{"compound": "second transition state in the aqueous oxidation of the Si-Si bond of Si(SiH3)2(OH)-SiH3 (a cluster model of silicon) by HO2⁻", "system": "3 further explicit waters, etchant at 1 mol/L, multistep oxidation; at this point: Si-O forms, Si-Si breaks, O-O breaks and H transfer", "method": "B3LYP-D4/C-PCM", "Si-Si bond distance (bond to the leaving group) [Å]": 2.516, "magnitude of the unstable-mode frequency [1/cm]": 340}
{"compound": "C-type Y2O3", "system": "N on the O site (NO)", "method": "DFT-HSE06", "remark": "a further charge may be stable; not checked against measurements", "maximum stable charge state [e]": 3, "lowest stable defect charge state [e]": -1}
{"compound": "P42/nmc tetragonal Hf0.5Zr0.5O2, Gd on 6.25% of cation sites, compensating O vacancies on 1.56% of O sites", "system": "εxx = εyy = +1% referred to the polar phase's (001) plane, this phase's own lowest-energy orientation, one SQS realization, Hf15Zr15Gd2O63", "method": "DFT-r2SCAN", "remark": "not checked against measurements; the tetragonal cell is distorted, and is tetragonal only on average", "one third of the trace of the optical dielectric tensor": 4.76}
{"compound": "an O vacancy near the interface of amorphous HfO2 on amorphous InGaZnO4", "system": "6.7 Å into the amorphous InGaZnO4 from interface 2, total charge +2, reaction: H in the O vacancy + H on a nearby anion → the vacancy + H2", "method": "r²SCAN + transition-state theory with a kT/h prefactor", "remark": "one path at one site in one model; the H2 is bound to the site; the reactants have a lower arrangement; not checked against measurements", "log10(kf/s⁻¹) with zero-point energy correction at 125 °C": -0.6, "log10(kf/s⁻¹) with zero-point energy correction at 400 °C": 5.1}
{"compound": "gaseous bis(1-dimethylamino-2-methyl-2-propoxo)tin (Sn(dmamp)2)", "system": "N atom (bonded to 3 C and Sn; one of 2 alike), molecule in isolation", "method": "HSE06 ΔSCF on r²SCAN+rVV10 geometries", "N 1s CEBE (vs. vacuum, calibrated to one measured line) [eV]": 404.88, "shift in N 1s core ionisation energy relative to nitrogen attached to 3 H in NH3 gas [eV]": -0.64}
{"compound": "H diffusion along the Σ5 (210)[001] symmetric tilt grain boundary in fcc Rh", "method": "DFT-PBEsol", "remark": "the same calculation in r2SCAN missed its lab check", "Q along [001] (formation + migration) [eV]": 0.40, "Q along [1-20] (formation + migration) [eV]": 0.50, "activation energy in the easiest direction minus the bulk value [eV]": -0.09, "minimum Qgb plus segregation energy, relative to lattice diffusion [eV]": -0.56}
{"compound": "Sr3In4Pb", "space_group": "Cmcm", "system": "r2SCAN structure, axes a < b < c", "method": "r²SCAN + Boltzmann transport with a constant mean free path", "remark": "this method missed its lab check; the mean Hall coefficient's sign depends on the scattering that is assumed; the bands' parts of the mean Hall coefficient nearly cancel, so unequal scattering could change even its sign; so anisotropic that a polycrystal's value can lie far from the mean", "ordinary Hall coefficient R0 at 295 K in a weak field parallel to a (negative for electron-like carriers) [×10⁻¹⁰ m³/C]": -38.4, "weak-field ordinary Hall coefficient at 295 K with the magnetic field along the b axis [×10⁻¹⁰ m³/C]": -4.98, "low-field ordinary Hall coefficient RH at 295 K for B ∥ c [×10⁻¹⁰ m³/C]": 31.5, "direction-averaged initial slope dρ_H/dB of the ordinary Hall resistivity at 295 K (negative if electron-like) [×10⁻¹⁰ m³/C]": -3.96}
{"compound": "body-centered cubic Mo", "system": "substitutional Sb (SbMo)", "method": "DFT-r2SCAN", "remark": "the same calculation in PBEsol missed its lab check", "diagonal component of the isotropic elastic dipole tensor, P11 = P22 = P33 (positive for lattice expansion) [eV]": 6.2}